Simulation summary

Compound & System & Method & Remark & ΔΔE_TS (covered − clean, each vs. gas phase) [eV] \\
\hline
reaction Ru(PhEt)(chd)* → Ru(chd)* + PhEt* on Ru(0001) precovered with 7.5 NH per nm² & 1.59 nm² cell, PhEt: ethylbenzene, chd: 1,3-cyclohexadiene & RPBE//rev-vdW-DF2 & the clean surface's value is doubtful; DFT didn't follow the whole path; it binds differently on the clean surface & 0.46 \\